Simulation summary

r2SCAN+rVV10 gives a surface O atom (bonded to 4 Al; level with the adsorbate-free surface's top heavy atom) beside reacted WCl6 (split into Cl5OW (with O from the slab, on Al) and Cl (on Al)) on bare α-Al2O3(0001) (coverage 0.73 per nm²) (remark: other products may be lower) a shortest O–Al bond of 1.73 Å and a maximum bond distance r_max(O–Al) of 2.07 Å.
r2SCAN predicts that interstitial Al in rutile GeO2 [P42/mnm] (charge +3) has an Al–O distance to the 2 nearest O neighbors of 1.75 Å, a radial force constant kr between Al and each of its 2 nearest O neighbours of 16.8 eV/Å², a 3rd to 6th shortest Al–O interatomic distance of 1.93 Å and a spring constant for stretching between aluminum and the 3rd to 6th closest oxygen atoms of 2.7 eV/Å².
RPBE gives a single Zn adatom at a close-packed step of Al(100) (remark: the same calculation in r2SCAN+rVV10 missed its lab check on barriers) a terrace hopping barrier, upper terrace of 0.465 eV, a step-edge diffusion barrier (hopping along the step's foot) of 0.281 eV, an energy barrier for an adatom at the upper step edge to hop down to the lower terrace of 0.477 eV, an Ehrlich–Schwoebel barrier for hopping (step-descent saddle energy minus terrace saddle energy) of 0.010 eV, a descent saddle-point energy for the exchange mechanism, relative to the upper-edge adsorption site of 0.534 eV and a Schwoebel barrier for exchange at the step edge (descent saddle less terrace saddle) of 0.067 eV.
r2SCAN + T-matrix and Boltzmann transport gives a nitrogen substitutional on oxygen (N_O) in cubic In2O3 (q = -1, n_def = 1 × 10²⁰ cm⁻³, no scattering by free carriers) (remark: this method missed its lab check on dopants that give free carriers; the defect's scattering is probably a little low) a drop in κ_lat at T = 300 K of 1.7 % and an excess thermal resistivity at 300 K of 1.3 m K/kW.
r2SCAN predicts that an O atom (bonded to 2 In and 2 Ga; to 1 In and 2 Ga without the defect; 2.71 Å from the defect) at interstitial H (charge -1; as H on metal; nearest metals In at 1.8 Å, In at 1.9 Å, Ga at 2.9 Å, Ga at 3.0 Å and Ga at 3.1 Å) in a-InGaZnO (In:Ga:Zn = 3:2:1) (remark: not checked against measurements; a learned potential made the glass; usually not the lowest form at this charge; includes a lasting rearrangement of the glass; without the cell's charged background, about 0.2 eV higher per unit of positive charge; with the core hole its sign may differ) has an initial-state contribution to the O 1s binding energy shift from the average over O atoms in the defect-free film of -0.20 eV and an initial-state ΔBE(O 1s) vs. the same atom without the defect of 0.33 eV.
PBEsol gives RuSi [Pm-3m, #221] (stretched along [221], otherwise unconstrained) (remark: past the first instability in r2SCAN) a σ_true (tension, ε = 7.5%) of 15.2 GPa, a σ_true (tension, ε = 10%) of 18.4 GPa, a σ_true (tension, ε = 12.5%) of 20.6 GPa, a σ_true (tension, ε = 15%) of 22.0 GPa, a σ_true (tension, ε = 17.5%) of 22.7 GPa and a σ_true (tension, ε = 20%) of 23.1 GPa.
LAK on r2SCAN geometries predicts that a Ga atom (bonded to 5 O; 2.42 Å from the defect) at interstitial H (charge +1; as a hydroxyl; nearest metals Ga at 2.4 Å, Ga at 2.4 Å, Zn at 2.5 Å, Zn at 2.6 Å and Zn at 2.9 Å) in non-crystalline Ga-Zn oxide of metal composition Ga:Zn = 1:1 (remark: such values missed their lab check; a learned potential made the glass) has a ⁷¹Ga C_Q of 16.3 MHz.
r2SCAN gives Sn on C's site in TiC [Fm-3m] a q_Bader(Sn) of -0.24 e, a Sn magnetic moment of 0 μB, a relaxation volume of 18.7 Å3, a closest Sn-Ti contact of 2.45 Å and a closest Sn-C contact of 3.08 Å.
PBEsol on HSE06 geometries gives the scandium-tungsten pair (Sc_Hf–W_Hf) in monoclinic HfO2 [P21/c, #14] (charge +2, spin 1/2, about C1 symmetry, nucleus: W with 7 O at 1.85 to 2.25 Å, part of the defect, 3.66 Å from the atom with the most spin) (remark: transition-metal guests' couplings missed their lab check; the PAW potential made test molecules' isotropic parts too large; the isotropic part lacks core polarization) a ¹⁸³W isotropic hyperfine coupling constant of -2.27 MHz.
r2SCAN on HSE06 geometries predicts that the carbon-hydrogen pair (C_N–H_i) in cubic BN (charge -1, spin 1/2, about Cs symmetry, nucleus: N with 4 B at 1.54 to 1.58 Å, 3.65 Å from the atom with the most spin) (remark: this charge is never the stable one) has a CQ(¹⁴N) of -0.43 MHz and an integrated spin magnetization in the atom's Voronoi volume of 0.016 electrons.
r2SCAN+rVV10 predicts that CH4 on GaN(0001) with 75% of the top-layer Ga atoms bonded to H (non-dissociative adsorption, θ = 0.95 nm⁻²) (remark: the slab has an unscreened polarization field) has a Q_Bader(adsorbate), net of 0.01 e and a vacuum-level change caused by the adsorbate of -0.35 eV.
harmonic transition-state theory on r2SCAN+rVV10//rev-vdW-DF2 predicts that the reaction Ru(acac)2(CO)2* → Ru(CH3C(O)CHC(CH2)O)(acac)(CO)2* + H* on Ru(0001) precovered with 5.7 CO per nm² (1.59 nm² cell, acac: acetylacetonate) (remark: the same calculation in rev-vdW-DF2 missed its lab check on clean surfaces' barriers; any barrier to entering the layer is left out; may be too fast, as any rise to the separated fragments isn't counted) has a common logarithm of the reaction probability per surface collision from the gas phase at 300 °C, layer blocking not included of 0.0.
r2SCAN+rVV10//rev-vdW-DF2 predicts that the reaction SiCl3N(CH3)2* → SiCl2N(CH3)2* + Cl* on Si-terminated Mo5Si3(110) (remark: the same calculation in rev-vdW-DF2 missed its lab check; the saddle is mainly another motion than the bond's breaking) has an activation energy from the adsorbed reactant of 0.51 eV and an apparent activation energy relative to the gas-phase reactant of -0.11 eV.
binary-encounter-Bethe (BEB) theory on G0W0 levels//ωB97X-D3(BJ) predicts that gaseous HfOCl2 (name: dichlorooxohafnium) (remark: not checked against measurements) has a peak electron-impact total ionization cross section (TICS) of 12.6 Å² and an electron energy at the peak of the ionisation cross section of 74 eV.
optB88-vdW//rev-vdW-DF2 predicts that CH3CH2OH* → CH3CHOH* + H* on Rh(111) with 2.5 Me-amd per nm² (1.57 nm² cell, Me-amd: N,N'-dimethylacetamidinate) (remark: not checked against measurements) has a surface reaction energy ΔE, each adsorbate in its own cell of 0.10 eV.
PBEsol predicts that GaSb [F-43m, #216] (uniaxial deformation normal to the (100) planes, Poisson effect suppressed) has a σ_true (tension, ε = 36%) of 12.7 GPa and a σ_true (tension, ε = 39%) of 12.4 GPa.
rev-vdW-DF2//r2SCAN+rVV10 gives the reaction H(g) + SiH2Cl* → SiH2* + HCl(g) (abstraction by a radical) at a surface C atom on otherwise H-covered diamond(001)-2×1 (a neighbouring C bears H, 1.01 nm² cell) (remark: not checked against measurements) a ΔE_ads before reaction (negative if bound) of -0.10 eV, an energy change on going from the separated reactants to the separated products of 0.12 eV, a reaction energy ΔE, separated reactants → adsorbed products (before desorption) of -0.02 eV and a product desorption energy of 0.14 eV.
LAK on r2SCAN geometries predicts that an O atom (bonded to 3 In and 1 Zn; 2.58 Å from the defect) at an O vacancy with one H 2.2 Å away (charge -1; as H on metal; the missing O was bonded to 2 In and 1 Zn; the metals nearest to the vacant site are In at 1.6 Å, In at 1.8 Å, Zn at 2.3 Å, In at 3.2 Å and In at 3.3 Å) in non-crystalline In-Zn oxide of metal composition In:Zn = 1:1 (remark: such values missed their lab check; a learned potential made the glass; the structure isn't a minimum in HSE06; it may ionize in a larger cell; metals trap two of the electrons, and in HSE06 such forms are almost never as stable as charge +1) has a ¹⁷O quadrupole coupling constant (C_Q) of -1.24 MHz.
RPBE predicts that a zinc adatom on iridium (100) (remark: the same calculation in r2SCAN+rVV10 missed its lab check on barriers) has a hopping diffusion barrier E_hop along the lowest-barrier direction of 0.585 eV.
r2SCAN gives silicon-doped c-BN (F-43m) (Si on 1.56% of N sites, 1.3×10²¹ Si atoms per cm³) (regular array of uncharged dopant atoms, r2SCAN-optimized cell of the undoped host, site point group 3m, spin-orbit effects omitted) (remark: not checked against measurements; another form is close in energy, and other methods may prefer it) a computed mean position of the lowest impurity band in the minority spin channel within the gap above E_VBM of 1.68 eV, a computed onset of the lowest minority-spin impurity band in the gap relative to E_VBM of 1.49 eV, a computed lowest minority-spin in-gap IB top above the VBM of 1.90 eV, an occupied fraction of the lowest minority-spin defect band inside the band gap of 100 %, a Si character of the lowest minority spin in-gap impurity band of 27 % and a weight of the lowest minority-spin in-gap impurity band on the atoms neighboring Si of 32 %.
HSE06 predicts that an O vacancy near the interface of Al2O3 on In0.5Ga0.5As(110) (4.2 Å into the amorphous Al2O3 from interface 2, the lower (110) face of In0.5Ga0.5As against Al2O3, at a site bonded to 3 Al) (remark: one site in one model; includes a wider rearrangement of the stack; a lower structure may be missing; this method missed its lab check) has a U_eff = E(q+1) + E(q−1) − 2E(q) at q = +1 of -0.46 eV.
RPBE at r2SCAN's lattice gives the nitrogen-hydrogen pair (N_O–H_i) in cuprite Cu2O (charge 0, Cs symmetry, local vibrational mode: the 2nd highest of 5, a bend or wag of H across its bond to N) (remark: the structure may be metastable in r2SCAN) a harmonic wavenumber of 838 cm-1.
optB86b-vdW on r2SCAN geometries predicts that migration of the iridium interstitial in Ti [P63/mmc, #194] (remark: the same calculation in r2SCAN missed its lab check) has a highest transition-state energy, with the substitutional dopant as the zero of energy of 1.83 eV.
HSE06 predicts that B on Al's site next to Ge on Al's site in wurtzite AlN [P63mc] (charge 0, spin 1/2, about C1 symmetry, nucleus: Al with 4 N at 1.88 to 1.89 Å, 3.18 Å from the atom with the most spin) (remark: this charge is never the stable one; the isotropic part lacks core polarization) has a smallest-magnitude principal value of the ²⁷Al hyperfine tensor of 15.0 MHz, an intermediate-magnitude principal value of the ²⁷Al hyperfine tensor of 15.1 MHz and an aluminum-27 A-tensor principal value with the largest magnitude of 19.1 MHz.